DFT results

Compound; Space group; Method; Result
AlHf6Mo; I4/mmm, no. 139; DFT (r2SCAN); "states at the Fermi level per eV per atom of its element (Hf 5d) 0.72; states at the Fermi level per eV per atom of its element (Mo 4d) 0.44; states at the Fermi level per eV per atom of its element (Al 3p) 0.37"
GaNi6Te2; I4mm, no. 107; DFT (r2SCAN); "states at the Fermi level per eV per atom of its element (Ni 3d) 0.58; states at the Fermi level per eV per atom of its element (Ga 4s) 0.030; states at the Fermi level per eV per atom of its element (Ga 4p) 0.095; states at the Fermi level per eV per atom of its element (Te 5s) 0.019; states at the Fermi level per eV per atom of its element (Te 5p) 0.41"
Ru2ScTa; Fm-3m, no. 225; DFT (r2SCAN); "states at the Fermi level per eV per atom of its element (Sc 3d) 0.054; states at the Fermi level per eV per atom of its element (Ta 5d) 0.086; states at the Fermi level per eV per atom of its element (Ru 4d) 0.082"
CuFe3Sb8; P2/m, no. 10; DFT (r2SCAN); "states at the Fermi level per eV per atom of its element (Fe 3d) 0.68; states at the Fermi level per eV per atom of its element (Cu 3d) 0.14; states at the Fermi level per eV per atom of its element (Sb 5s) 0.027; states at the Fermi level per eV per atom of its element (Sb 5p) 0.21"
BaAu2SiTe4; I-42m; r²SCAN+rVV10; "states at the Fermi level per eV per atom of its element (Ba 5d) 0.011; states at the Fermi level per eV per atom of its element (Au 5d) 0.028; states at the Fermi level per eV per atom of its element (Si 3p) 0.013; states at the Fermi level per eV per atom of its element (Te 5s) 0.006; states at the Fermi level per eV per atom of its element (Te 5p) 0.050"
Al2Ge4Sr3; C2/m, no. 12; DFT (r2SCAN); "states at the Fermi level per eV per atom of its element (Sr 4d) 0.42; states at the Fermi level per eV per atom of its element (Al 3p) 0.32; states at the Fermi level per eV per atom of its element (Ge 4s) 0.10; states at the Fermi level per eV per atom of its element (Ge 4p) 0.22"
AuCu7Pd4; P-3m1, no. 164; DFT (r2SCAN); "states at the Fermi level per eV per atom of its element (Pd 4d) 0.28; states at the Fermi level per eV per atom of its element (Cu 3d) 0.11; states at the Fermi level per eV per atom of its element (Au 5d) 0.070"
Ag5Te4Tl; Immm, no. 71; r²SCAN+rVV10; "states at the Fermi level per eV per atom of its element (Tl 6s) 0.16; states at the Fermi level per eV per atom of its element (Tl 6p) 0.19; states at the Fermi level per eV per atom of its element (Ag 4d) 0.10; states at the Fermi level per eV per atom of its element (Te 5s) 0.018; states at the Fermi level per eV per atom of its element (Te 5p) 0.56"
Co2GaNSr; Cmcm, no. 63; DFT (r2SCAN); "states at the Fermi level per eV per atom of its element (Sr 4d) 0.21; states at the Fermi level per eV per atom of its element (Co 3d) 1.02; states at the Fermi level per eV per atom of its element (Ga 4s) 0.027; states at the Fermi level per eV per atom of its element (Ga 4p) 0.28; states at the Fermi level per eV per atom of its element (N 2p) 0.19"
Au3Ba2Sn4Zn; P-4m2, no. 115; DFT (r2SCAN); "states at the Fermi level per eV per atom of its element (Ba 5d) 0.37; states at the Fermi level per eV per atom of its element (Au 5d) 0.10; states at the Fermi level per eV per atom of its element (Zn 3d) 0.009; states at the Fermi level per eV per atom of its element (Sn 5s) 0.051; states at the Fermi level per eV per atom of its element (Sn 5p) 0.49"
Al3AuNi2Zr3; P-62m, no. 189; DFT (r2SCAN); "states at the Fermi level per eV per atom of its element (Zr 4d) 0.71; states at the Fermi level per eV per atom of its element (Ni 3d) 0.42; states at the Fermi level per eV per atom of its element (Au 5d) 0.061; states at the Fermi level per eV per atom of its element (Al 3p) 0.20"
AgGa4Y5; P4/mmm, no. 123; DFT (r2SCAN); "states at the Fermi level per eV per atom of its element (Y 4d) 0.71; states at the Fermi level per eV per atom of its element (Ag 4d) 0.12; states at the Fermi level per eV per atom of its element (Ga 4s) 0.038; states at the Fermi level per eV per atom of its element (Ga 4p) 0.24"
Ba3LaAu4; Pm; DFT (r2SCAN); "states at the Fermi level per eV per atom of its element (Ba 5d) 0.79; states at the Fermi level per eV per atom of its element (La 5d) 1.55; states at the Fermi level per eV per atom of its element (La 4f) 0.11; states at the Fermi level per eV per atom of its element (Au 5d) 0.042"
NaTlTe2; P-6m2; r²SCAN+rVV10; "states at the Fermi level per eV per atom of its element (Tl 6s) 0.007; states at the Fermi level per eV per atom of its element (Tl 6p) 0.002; states at the Fermi level per eV per atom of its element (Te 5s) 0.001; states at the Fermi level per eV per atom of its element (Te 5p) 0.021"
GeIrMg4; C2/c, no. 15; DFT (r2SCAN); "states at the Fermi level per eV per atom of its element (Ir 5d) 1.08; states at the Fermi level per eV per atom of its element (Ge 4s) 0.044; states at the Fermi level per eV per atom of its element (Ge 4p) 0.48"
CuAl; Cm; DFT (r2SCAN); "states at the Fermi level per eV per atom of its element (Cu 3d) 0.062; states at the Fermi level per eV per atom of its element (Al 3p) 0.13"